Computed values

crystal & symmetry & case & measured & method & remark & electron affinity [eV] \\
\hline
trigonal GaInSSe & P3m1 & isolated sheet, 3-layer slab & - & LDA & doubtful & 4.9 \\
Sn$_{2}$SSe & - & isolated sheet & - & HSE06 & doubtful & 3.0 \\
GaAlAsSb & P3m1 & (11-20) surface, 4.2 Å film & - & HSE06@PBE & - & 3.5 \\
orthorhombic Ge$_{2}$SSe & Pmc2$_{1}$ & isolated sheet, 2-layer slab & - & rev-vdW-DF2 & doubtful & 3.8 \\
monoclinic Sn$_{3}$S$_{4}$Se$_{2}$ & Cm & isolated sheet, 1-layer-thick film & - & PBE+D3(BJ) & doubtful & 5.3 \\
MgHg3ZnTe5 & Imm2 & (100) surface, 6.8 Å film & - & PBEsol & - & 4.0 \\
InAlO3 & R3c & (11-20) surface, 10.4 Å film & - & PBE & - & 4.8 \\
(10$\bar{1}$0)-oriented hexagonal Cd$_{3}$Se$_{2}$Te surface & P6$_{3}$mc & 3.8 Å thick film & - & PBEsol & - & 3.8 \\
(110)-oriented chalcopyrite copper indium diselenide surface & - & 4.2 Å thick film & CuInSe2 (I-42d): electron affinity = 4.58 eV & PBEsol & - & 4.1 \\
karrooite (magnesium dititanate) & - & (001) facet, 5.0 Å thick film & - & r2SCAN & - & 3.0 \\
rock-salt NaF & Fm-3m & (001) surface, 7.0 Å film & - & PW91 & - & 1.3 \\
monoclinic Zr$_{2}$Hf$_{3}$S$_{10}$ & C2/m & isolated sheet, 2-layer slab & - & PBE+D3(BJ) & - & 5.3 \\
(010)-oriented monoclinic Ga$_{5}$AlAs$_{6}$ surface & Cm & 18.3 Å thick film & - & HSE06@PBE & - & 3.9 \\
rhombohedral GaInSeTe & R3m & isolated sheet, 1-layer-thick film & - & r2SCAN+D3(BJ) & doubtful & 4.4 \\
r-BN & R3m & sheet, 1 layer & BN (cubic, F-43m): electron affinity = -0.3 eV & vdW-DF2 & - & 1.3 \\
(11$\bar{2}$0)-oriented wurtzite gallium phosphide surface & - & 5.8 Å thick film & GaP (F-43m): electron affinity = 4 eV (300 K) & HSE06@PBE & - & 4.3 \\